## Zr3Ru2Si4 (010) surface in C2/m, 4.0 Å thick
HSE12 results
calculated bandgap: 0.00 eV

## GeGa2O4 in Ama2, tin substituting for gallium, substituted fraction x = 1/12
DFT-HSE06 results
substitution energy: 2.76 eV

## BaCaZn (110) surface in P4/mmm, 10.9 Å thick
SOGGA results
remark: doubtful: it includes the strain energy of another functional's geometry
surface energy γ: 0.51 J m⁻²

## HfZr2TiS8 in Pm, sheet, 2 layers
HISS results
calculated smallest direct gap: 1.935 eV
harmonic mean of the directional hole effective masses: 0.261 m_e

## In7SnAs5Sb in P1, dopants close together
DFT-r2SCAN results
lattice parameter a: 8.883 Å
b-axis length: 10.03 Å
unit-cell edge length c: 11.55 Å
shortest Sn–Sn distance: 3.503 Å

## MgZrZn2 (110) surface in Fm-3m, 16.1 Å thick
DFT-HSE06 results
remark: doubtful: it includes the strain energy of another functional's geometry
surface energy γ: 1.22 J m⁻²

## Sc3RhIn3Sn2 in P-62m, (10-10) surface, 6.3 Å film
PBEsol+DMFT results
max. long-lived d moment (PM state): 0.041 μB
largest instantaneous d-electron local moment: 1.179 μB
quasiparticle mass enhancement 1/Z: 1.010

## Pd2InGa in P63/mmc
DFT-r2SCAN results
average volume per atom: 17.1 Å3/atom

## ZnTiF6 in Fm-3m, neutral Ti interstitial, 32-atom cell
MVS results
calculated widest band gap in the vicinity of the Fermi level: 4.208 eV
calculated energy separation between the highest filled and lowest empty states: 0.000 eV

## MgCd3Te4 in P-43m
DFT-HSE06 results
longitudinal wave speed c_L in a polycrystal: 3.343 km s⁻¹
transverse sound velocity v_t of the polycrystalline aggregate: 1.653 km s⁻¹
Debye temperature Θ_D from the average sound velocity: 169.0 K

## KFeTi2O6 in C2/c, nitrogen substituting for oxygen (site 3 of 3), substituted fraction x = 1/24
DFT-r2SCAN results
remark: not the ground state
total spin moment m_s of the cell: 19 μB
maximum local spin moment: 3.798 μB

## BaTiO3 in C2/m
DFT-r2SCAN results
calculated smallest direct gap: 4.232 eV
lab value: BaTiO3 (tetragonal, P4mm): smallest direct gap = 3.13 eV (single crystal, 298 K, from k^2 extrapolation, optical absorption edge)

## Ir2RhGa6 in P-3m1
WC results
density of states within about 0.4 eV of the Fermi energy: 0.419 states/eV per atom

## Rb2AgAsS4 in P-1, neutral silver vacancy, 32-site supercell, all Δμ = 0 relative to the elemental phases
rev-vdW-DF2 results
remark: doubtful: it includes the strain energy of another functional's geometry
defect formation energy: 1.13 eV

## YHfN2 (11-20) surface in R-3m, 9.8 Å thick
DFT-PBEsol results
remark: doubtful
density of states within about 0.2 eV of the Fermi energy: 0.430 states/eV per atom

## Cr3CN in Cmcm
PBEsol+DMFT results
max. long-lived d moment (PM state): 0.333 μB
largest instantaneous d-electron local moment: 1.966 μB
quasiparticle mass enhancement 1/Z: 1.393

## La4YSn3 in I4/mcm, (101) surface, 13.9 Å film
DFT-HSE06 results
calculated bandgap: 0.00 eV

## RuNi2Cu2Al5 (110) surface in P4/mmm, 4.2 Å thick
DFT-HSE06 results
density of states within about 0.2 eV of the Fermi energy: 0.402 states/eV per atom

## WRh2Cu in I4/mmm, (100) surface, 5.8 Å film
DFT-r2SCAN results
surface energy γ: 2.88 J m⁻²

## Cu8Si (101) surface in I4/mmm, 13.1 Å thick
DFT-HSE06 results
work function Φ: 4.34 eV

## Ni2AgAl3 in P4/mmm, (110) surface, 10.2 Å film
DFT-HSE06 results
calculated bandgap: 0.00 eV

## MgSc4AgZn2 (11-20) surface in R-3m, 9.6 Å thick
r2SCAN+SOC results
work function Φ: 3.87 eV

## Ga2Al5N7 in C2/m, (100) surface, 9.1 Å film
DFT-HSE06 results
remark: doubtful: the cells may differ in a second way, such as a distortion that only some of them made, so their differences needn't come from the stated change
IP: 5.51 eV

## Hf2RuRh (110) surface in Fm-3m, 9.1 Å thick
MACE-MPA-0 (machine-learned potential) results
surface energy γ: 1.63 J m⁻²